Within hybrid DFT (HSE06), a complex of Au at a substitutional site and interstitial Cr in diamond cubic Si [Fd-3m] (charge 0, spin 3/2, about C3v symmetry, nucleus: Si with 4 Si at 2.32 to 2.36 Å, 6.0 Å from the atom with the most spin, mean of 3 alike) (remark: may be spin-contaminated; sensitive to the k-mesh; the isotropic part lacks core polarization) is found to have a principal ²⁹Si hyperfine value (smallest in size) of 2.89 MHz, a principal ²⁹Si hyperfine value (middle in size) of 3.15 MHz and a principal ²⁹Si hyperfine value (largest in size) of 5.22 MHz.

Within DFT (r2SCAN), O on C's site with added H near the interface of nitrided SiO2 on the polar faces of 4H-SiC (interface 1 of nitrided SiO<sub>2</sub> on Si-face 4H-SiC (0001), 6.8 Å into the 4H-SiC) (remark: one site in one model; the passivant doesn't stay bonded at the defect; not checked against measurements) is found to have a binding energy (positive if bound) relative to interstitial H 4.9 Å into the 4H-SiC (Fermi level at the VBM of 4H-SiC) of -0.62 eV, a binding energy (positive if bound) relative to interstitial H 4.9 Å into the 4H-SiC (Fermi level at mid-gap of 4H-SiC) of 1.99 eV and a binding energy (positive if bound) relative to interstitial H 4.9 Å into the 4H-SiC (Fermi level at the CBM of 4H-SiC) of 0.58 eV.

gaseous CoCp(CO)(PH3) (name: carbonyl(cyclopentadienyl)(phosphine)cobalt) was studied in binary-encounter-Bethe (BEB) theory on G0W0 levels//ωB97X-D3(BJ) (remark: not checked against measurements), where its electron-impact ionization rate coefficient (Maxwellian electrons, kT = 2 eV) equals 1.3e-15 m³/s, its electron-impact ionization rate coefficient (Maxwellian electrons, kT = 3 eV) equals 7.3e-15 m³/s, its electron-impact ionization rate coefficient (Maxwellian electrons, kT = 5 eV) equals 3.7e-14 m³/s and its electron-impact ionization rate coefficient (Maxwellian electrons, kT = 10 eV) equals 1.7e-13 m³/s.

P42/nmc tetragonal Hf<sub>0.25</sub>Zr<sub>0.75</sub>O<sub>2</sub>, Ga on 6.25% of cation sites, compensating O vacancies on 1.56% of O sites (fully relaxed, single Zr<sub>23</sub>Hf<sub>7</sub>Ga<sub>2</sub>O<sub>63</sub> SQS) was studied in DFT-PBEsol (remark: the same calculation in r2SCAN+rVV10 missed its lab check), where its energy relative to the polar Pca21 phase equals 3.2 meV per formula unit.

A complex of a N dopant on a P site and a Ga vacancy in 3C-GaP (-1 charge state, spin-1, near-C_3v symmetry) was studied in hybrid DFT (HSE06), where its net spin on all the Ga atoms equals 0.17 electrons, its net spin on all the N atoms equals 0.00 electrons and its net spin on all the P atoms equals 1.83 electrons.

the reactant complex of the gas-phase abstraction Cu(hfac)(vtms) + OH → Cu(Si(CH2)(CH3)2(CHCH2))(hfac) + H2O (doublet; hfac: hexafluoroacetylacetonate, vtms: vinyltrimethylsilane, SiC5H12) was studied in r2SCAN-D4//ωB97X-D3(BJ) (remark: not checked against measurements), where its enthalpy at 298 K relative to the separated reactants equals -140.8 kJ/mol.

Within HSE06-D3(BJ)//r2SCAN+rVV10, the etch step (*Ge)(*GeH)2Ge• + C2F6(g) → (*Ge)(*GeH)2GeF + CF3(CF2)(g) (the dangling bond taking F from C2F6) on H/Ge(110) at a coverage of one H on every top-layer Ge atom (cell area 1.36 nm²) (remark: its k-points omit Γ, so the gap may be too wide) is found to have a lowest unoccupied level of the slab (after the step, with any gaseous product gone, relative to vacuum) of -2.89 eV.

a shorted MIM structure with VN(001) plates and a (001)-oriented P4mm PbZr<sub>0.5</sub>Ti<sub>0.5</sub>O<sub>3</sub> insulator (17 cation planes thick, ending in (Zr,Ti)O2, ordered alloy, rock-salt VN strained to fit the film, abrupt single-domain model, at the interface that the polarization points away from) was studied in r2SCAN+rVV10 (remark: not checked against measurements), where its areal density of contacts from the film's Zr to the electrode's V equals 12.6 per nm², its shortest length of contacts from the film's Zr to the electrode's V equals 3.11 Å and its mean length of contacts from the film's Zr to the electrode's V equals 3.11 Å.

intermetallic NiAl [Pm-3m] ((110)[001] shear test under a steady hydrostatic tensile preload of 2 GPa, otherwise free to deform, stress and strain zeroed after preloading) was studied in DFT (r2SCAN) (remark: past the first instability in r2SCAN), where its true shear stress (at 21% shear strain) equals 17.6 GPa, its true shear stress (at 24.5% shear strain) equals 17.9 GPa, its true shear stress (at 28% shear strain) equals 17.6 GPa and its true shear stress (at 31.5% shear strain) equals 16.9 GPa.

Within PBEsol on HSE06 geometries, C on Si's site next to S on O's site in α-quartz SiO2 [P3221] (charge -1, spin 1/2, about C1 symmetry, nucleus: O with 1 C at 1.33 Å and 1 Si at 1.60 Å, 1.33 Å from the atom with the most spin) (remark: a lower, rearranged state exists) is found to have an isotropic ¹⁷O hyperfine coupling a of -69.9 MHz, an axial ¹⁷O hyperfine coupling b (A∥ = a + 2b) of -14.1 MHz, a quadrupole coupling eQVzz/h of ¹⁷O of -9.77 MHz and a net spin on the atom (in its Voronoi cell) of 0.093 electrons.

A Ga atom (neighbours O at 1.79, 1.81, 1.84 and 1.88 Å; nearest metal Ga at 2.71 Å) in a-GaZnO (Ga:Zn = 5:1) (pristine structure from quench run 8) was studied in HSE06 ΔSCF on r2SCAN geometries (remark: not checked against measurements; a learned potential made the glass), where its core-level Ga 2p binding-energy shift (relative to its element's mean in the defect-free film) equals -0.38 eV.

the wet-etch step in which HF in water breaks the Si–Si bond of the SiH<sub>3</sub>-SiH<sub>3</sub> model of silicon (associative attack at 1 molar etchant, with 6 more water molecules included explicitly) was studied in LC-ωPBE-D3(BJ)/SMD//B3LYP-D4 (remark: this method missed its lab check), where its Gibbs energy of the reactant complex relative to the separated reactants (25 °C) equals 28.6 kJ/mol, its Gibbs energy of the first transition state relative to the separated reactants (Si-F forms, 25 °C) equals 82.1 kJ/mol, its Gibbs energy of the intermediate relative to the separated reactants (adduct, 25 °C) equals 73.4 kJ/mol, its Gibbs energy of the second transition state relative to the separated reactants (Si-Si breaks and 2 H transfers, 25 °C) equals 110.9 kJ/mol and its Gibbs energy of the product complex relative to the separated reactants (25 °C) equals -42.3 kJ/mol.

Within rev-vdW-DF2, Nb substituting for one Al atom at a depth of 4.3 Å in Al/Rh-terminated RhAl(110) (remark: this method missed its lab check on pure metals) is found to have a substitution energy (Nb taken from solid Nb, Al returned to solid Al) of 1.79 eV.

A complex of an Al dopant on a Si site and a B dopant on a Si site in β-Si<sub>3</sub>N<sub>4</sub> (q = -1, S = 1/2, approximate Cs symmetry) was studied in DD-PBE0 on HSE06 geometries, where its net spin on all the Al atoms equals 0.00 electrons, its net spin on all the B atoms equals -0.01 electrons, its net spin on all the N atoms equals 1.00 electrons and its net spin on all the Si atoms equals 0.01 electrons.

Within HSE06 on r2SCAN geometries, an O atom (bonded to 2 In, 1 Ga and 1 Zn; 3.99 Å from the defect) at interstitial H (charge -1; as a hydroxyl; nearest metals Zn at 2.5 Å, In at 2.5 Å, In at 2.7 Å, In at 2.8 Å and In at 3.0 Å) in amorphous In-Ga-Zn-O (In:Ga:Zn = 4:1:1) (remark: such values missed their lab check; a learned potential made the glass; metals trap two of the electrons, and in HSE06 such forms are almost never as stable as charge +1; includes a lasting rearrangement of the glass) is found to have a quadrupole coupling C_Q of ¹⁷O of -2.49 MHz.

Within optB88-vdW//rev-vdW-DF2, the reaction HCHO* → CH2* + O* on Rh(111) precovered with 1.9 acac per nm² (1.57 nm² cell, acac: acetylacetonate) (remark: the same calculation in rev-vdW-DF2 missed its lab check on clean surfaces' barriers) is found to have an activation barrier from the adsorbed reactant of 1.08 eV and a reverse activation barrier from the separately adsorbed products of 1.13 eV.

A complex of a Li dopant on a Ga site and a Sn dopant on a Ga site in beta-Ga<sub>2</sub>O<sub>3</sub> (charge +1, spin 1, on the Ga site with 4 O at a mean 1.84 Å and the Ga site with 6 O at a mean 2.00 Å, about Cs symmetry, nucleus: Ga with 4 O at 1.81 to 1.89 Å, 1.89 Å from the atom with the most spin, mean of 2 alike) was studied in hybrid DFT (HSE06) (remark: the sign means little, as η is near 1), where its quadrupole coupling eQVzz/h of ⁶⁹Ga equals 23.7 MHz and its field-gradient asymmetry η equals 0.98.

An O atom (neighbours Ga at 1.88 Å (which has 4 O), Ga at 1.91 Å (4 O), In at 2.19 Å (4 O); 2.44 Å from the defect) at an O vacancy holding one H (charge 0; as H on metal; the missing O was bonded to 3 In; nearest metals In at 2.1 Å, In at 2.2 Å, In at 2.3 Å, Ga at 3.0 Å and Zn at 3.4 Å) in amorphous In-Ga-Zn oxide (In:Ga:Zn = 4:2:3) was studied in LAK on r2SCAN geometries (remark: a learned potential made the glass; it may ionize in a larger cell; this form is never the stable one in HSE06), where its net s spin on the atom (in its PAW sphere) equals 0.011 electrons and its net p spin on the atom (in its PAW sphere) equals 0.053 electrons.

Within DFT (r2SCAN), an ordered alloy with Pd on 1 of 16 Cu sites in Cu [Fm-3m] (neutral Cu15Pd cell of symmetry Im-3m, in tension along [110], other stresses relaxed) is found to have a true tensile stress (at 1% tensile strain) of 1.45 GPa, a true tensile stress (at 2.5% tensile strain) of 3.13 GPa, a true tensile stress (at 5% tensile strain) of 4.79 GPa, a true tensile stress (at 6.2% tensile strain) of 5.21 GPa, a true tensile stress (at 7.5% tensile strain) of 5.32 GPa and a true tensile stress (at 8.8% tensile strain) of 5.17 GPa.

Within PBE0-D3(BJ)//ωB97X-D3(BJ), a ligand-transfer intermediate in the gas-phase reaction Ti(CH<sub>3</sub>)Br<sub>3</sub> + Al(CH<sub>3</sub>)<sub>3</sub> → Ti(CH<sub>3</sub>)<sub>2</sub>Br<sub>2</sub> + Al(CH<sub>3</sub>)<sub>2</sub>Br (S = 0, new bonds formed and old bonds not yet broken) (remark: not checked against measurements) is found to have an enthalpy at 298 K relative to the separated reactants of -32.4 kJ/mol.

Within ωB97X-D3(BJ), the gas-phase abstraction Mo((CH3)3CN)2(N(CH3)2)2 + OH → Mo(CH3C(CH2)(CH3)N)((CH3)3CN)(N(CH3)2)2 + H2O (remark: a species has a lower, rearranged form) is found to have a reaction entropy at 298 K and 1 bar of 19.2 J/(mol K) and a zero-point contribution to the reaction enthalpy of -4.9 kJ/mol.

the gas-phase insertion AlCl3 + GeH2 → Al(GeH2Cl)Cl2 was studied in CCSD(T)//ωB97X-D3(BJ) (remark: the bond is only partly broken in the product), where its reaction enthalpy at 298 K equals -116.3 kJ/mol.

An O atom (bonded to 1 In, 2 Ga and 1 Zn; 3.71 Å from the defect) at two interstitial H from a split H2 (charge 0; as one H on metal and a hydroxyl; the metals nearest to either H are Zn at 1.7 Å, Zn at 1.8 Å, Ga at 2.3 Å, Zn at 2.5 Å and In at 2.7 Å) in amorphous In-Ga-Zn-O (In:Ga:Zn = 1:3:6) was studied in DFT (r2SCAN) (remark: such values missed their lab check; a learned potential made the glass), where its quadrupole coupling C_Q of ¹⁷O equals -2.29 MHz and its field-gradient asymmetry η equals 0.77.

B migration by the interstitial mechanism in Ni2Al3 [P-3m1] (at rest B takes a site of Ni and pushes that atom out, in the fastest direction, within the (001) plane) was studied in PBEsol + harmonic transition-state theory on rescaled r2SCAN geometries and vibrations (remark: not checked against measurements; the lowest interstitial has a host atom off its site, which may take a high barrier to reach; in the undisturbed crystal it would dissolve less, bind to vacancies more strongly and perhaps move faster; reaching this path from the most stable site may cost more), where its log10 of the diffusivity in m²/s (100 °C) equals -17.5, its log10 of the diffusivity in m²/s (400 °C) equals -12.9, its log10 of the diffusivity in m²/s (800 °C) equals -10.7, its activation energy of diffusion (Arrhenius slope at 400 °C) equals 0.77 eV and its log10 of the diffusion prefactor D0 in m²/s (400 °C) equals -7.1.

Within PBEsol on r2SCAN geometries, dissolved Re in TaSi<sub>2</sub> (tantalum silicide) [P6<sub>2</sub>22] (rich limits from the elemental reference phases or the onset of spontaneous vacancy formation, neglecting secondary compound phases) (remark: not checked against measurements) is found to have an equilibrium activation energy of diffusion as an interstitial, from its most stable site (Ta-rich) of 5.24 eV and an equilibrium activation energy of diffusion as an interstitial, from its most stable site (Si-rich) of 6.98 eV.

a free-standing (-111) film of 6 cation layers cut from monoclinic (P21/c) HfO2 (with 2 H2O taken up on each face, doped with 2 Y for Hf and 1 O vacancy per 44 Å² cell, dopants in the middle layers) was studied in r2SCAN+rVV10 (remark: not checked against measurements; sensitive to the arrangement of H; the k-mesh can miss a band edge), where its ionisation energy (face with the higher vacuum level) equals 6.57 eV, its ionisation energy (face with the lower vacuum level) equals 6.07 eV, its electron affinity (face with the higher vacuum level) equals 2.61 eV, its electron affinity (face with the lower vacuum level) equals 2.11 eV and its calculated band gap (counting any surface states) equals 4.0 eV.

The band of the Si-O stretch of OH bonded to Si (mixed with the Si-O stretch of O bonded to Ga and Si; one mode per cell) at the reacting site after the step O-Si(SiCl3)Cl2* + H2O → O-Si(SiCl3)Cl(OH)* + HCl (earlier: Si2Cl6 binds at O-H and loses Cl as HCl; SiCl3 = trichlorosilyl) on InGaZnO<sub>4</sub> (amorphous, surface OH: 6.9 nm⁻²) (1.2 nm² surface cell) was studied in rev-vdW-DF2 (remark: one small patch, and a learned potential made the glass; the product may have lower forms), where its mean length of the stretching bonds equals 1.619 Å.

zb-GaN:Be,Ge with Be on 8.33% and Ge on 8.33% of cation sites (fully relaxed, single Ga<sub>40</sub>Be<sub>4</sub>Ge<sub>4</sub>N<sub>48</sub> SQS) was studied in DFT (LDA) (remark: not checked against measurements), where its energy relative to the wurtzite phase equals -8.5 meV per formula unit.

Within r2SCAN ΔSCF on r2SCAN+rVV10 geometries, a Br atom (bonded to Hf; accepting an H bond from N; one of 4 alike) of intact adsorbed HfBr4 on TiN(111) slab capped by a complete layer of NH in place of the next N plane (surface coverage 1.08 nm⁻²) (remark: its lab check passed, but had no case like this; an idealized termination) is found to have a core-level Br 3d5/2 binding energy (from the Fermi level, calibrated to one measured line) of 68.22 eV.

the gas-phase abstraction Rh(C5H4Et)(CO)2 + OH -> Rh(cyclo[C(CHCH<sub>3</sub>)CHCHCHCH])(CO)<sub>2</sub> + H<sub>2</sub>O was studied in transition-state theory with Eckart tunneling on r2SCAN-D4//ωB97X-D3(BJ) (remark: not checked against measurements; overstated, as the saddle lies below the reactants), where its log10 of the rate constant in cm³ molecule⁻¹ s⁻¹ (100 °C, high-pressure limit) equals -9.3, its log10 of the rate constant in cm³ molecule⁻¹ s⁻¹ (200 °C, high-pressure limit) equals -9.2, its log10 of the rate constant in cm³ molecule⁻¹ s⁻¹ (300 °C, high-pressure limit) equals -9.2 and its log10 of the rate constant in cm³ molecule⁻¹ s⁻¹ (400 °C, high-pressure limit) equals -9.3.

Within optB88-vdW//rev-vdW-DF2, HCOOH* on Ru(10-15) at an EtCp precoverage of 1.8 nm⁻² (supercell area of 1.69 nm²) (remark: the same calculation in rev-vdW-DF2 missed its lab check on clean surfaces; an adsorbed state may be short-lived; the clean surface's cell may differ in width) is found to have a change in adsorption energy from the clean surface (positive if weaker) of -0.05 eV.

Within PBEsol at r2SCAN's lattice, Na on Ca's site next to interstitial H in CaF2 [Fm-3m] (charge 0, C2v symmetry, local vibrational mode: the 3rd highest of 4, a bend or wag of H across its bonds to F and F) is found to have a harmonic wavenumber of 1050 cm-1.